First-principles data

ZB GaAs, pair made of a vacancy on the As sublattice and a substitutional B impurity at the Ga site (V_As–B_Ga), charge +3; r²SCAN; mean Bader charge on 3 As atoms at 2.7 Å from the defect centre -0.52 e; mean Bader charge on 3 Ga atoms at 3.8 Å from the defect centre 0.62 e; mean Bader charge on 6 Ga atoms at 4.0 Å from the defect centre 0.68 e; mean Bader charge on 2 As atoms at 4.3 Å from the defect centre -0.65 e; mean Bader charge on 3 Ga atoms at 4.8 Å from the defect centre 0.66 e
CuAu-I ordered GaInAs₂ (#115), technetium substituting for gallium, In and Ga in alternate (001) planes (the real alloy is mostly random), charge 0, atom: As with 1 Tc at 2.40 Å, 1 Ga at 2.50 Å and 2 In at 2.65 Å, 2.4 Å from the defect; r²SCAN; ground-state q_Bader(As) -0.59 e; Δq_Bader(As) relative to the pristine bulk 0.10 e
pristine InAs(110), surface As atom (bonded to 3 In, and to In of the adsorbate; 0.3 Å below the adsorbate-free surface's top heavy atom) beside the adsorbed product of the step InMe3 → InMe2* + Me*, coverage 0.64 per nm²; r2SCAN on r2SCAN+rVV10 geometries (remark: the product may have lower forms); Bader atomic charge q(As) in the electronic ground state -0.84 e; Bader atomic charge q(As) in the core-hole final state, hole charge counted -0.84 e
zinc-blende AlAs (F-43m), Te on As's site next to a vacancy of As, charge 0, atom: As with 4 Al at 2.44 to 2.46 Å, 4.1 Å from the defect; r²SCAN (remark: leaves out electrons in basins with no nucleus); ground-state q_Bader(As) -1.99 e; Δq_Bader(As) relative to the pristine bulk 0.00 e